DFT results

With r²SCAN, we obtain for C2CuNa in P4/mmm (+2% biaxial strain in the (110) plane) an E_strained − E_unstrained of 9.858 meV/atom and a mean in-plane normal stress in the tension-positive convention of 4.402 GPa.

Calculations on AlHf4P in I422 with r2SCAN+D3(BJ) yield a cell volume per atom of 18.5 Å³/atom.

With PBEsol, we obtain for As2BaCdSr in Cmc21 a cell volume per atom of 29.4 Å³/atom.

Calculations on Bi4S7Sn in P-3m1 with rVV10 (remark: without LO-TO splitting) yield a highest Γ-point phonon frequency of 249 cm^-1.

With PET-OMat-S (machine-learned potential), we obtain for ScHf4N4 in I4/m a G_VRH of 125.3 GPa, an isotropic Young's modulus in the Voigt–Reuss–Hill (VRH) scheme of 310.4 GPa, an elastic constant C11 of 350.0 GPa, an elastic constant C12 of 122.9 GPa, an elastic constant C13 of 97.50 GPa and an elastic constant C33 of 454.5 GPa.

Calculations on Cl4GaSeTa in C2 with rVV10 yield a hole eff. mass (directional harmonic avg.) of 0.564 m0, a G_VRH of 7.83 GPa, an isotropic Young's modulus in the Voigt–Reuss–Hill (VRH) scheme of 20.60 GPa and an isotropic Poisson ratio (VRH) of 0.315.

Calculations on Ag2BaS2 in P-3m1 with PET-OMAD-S (machine-learned potential) (remark: without LO-TO splitting) yield a highest Γ-point phonon frequency of 259 cm^-1.

With HSE06, we obtain for AuCa2IO2 in R-3m a computed band gap of 3.10 eV.